Simulation summary

bare Ru(0001) versus methylated amorphous SiO2 (a model of SiOCH), with 2.8 Si-CH3 and 1.4 OH per nm², initial uptake of bis(ethylcyclopentadienyl)ruthenium after the inhibitor butanal (100 Pa; a full layer wherever it stays), precursor at 10 Pa; transition-state theory on r²SCAN+rVV10 (no better than guessing on published processes) (remark: this method missed its lab check on sticking probabilities; first steps on ideal surfaces, not a film's selectivity; one patch of a glass that a learned potential made; the limits are for a further step that takes 1 s or no time; the slab may have a lower form; this approach missed its lab check on selectivity; uptake on Ru(0001) is rough; uptake on SiOCH may be too high); lower estimate of log10 of the relative uptake rate, Ru(0001) vs. SiOCH, at T = 150 °C 6.4; upper limit of log10 of the uptake rate on Ru(0001) over that on SiOCH at 150 °C 10.4